DFT results

BaPt₃Cu₂ [P6/mmm] was studied in DFT-PBEsol, where its basal-plane ρλ equals 18.89 10⁻¹⁶ Ω m², its product of resistivity and electron mean free path along the c direction equals 22.54 10⁻¹⁶ Ω m², its ν (Hill average) equals 0.305, its longitudinal wave speed c_L in a polycrystal equals 4.195 km/s, its aggregate shear-wave velocity V_S equals 2.220 km/s and its Debye temperature Θ_D from the average sound velocity equals 284.1 K.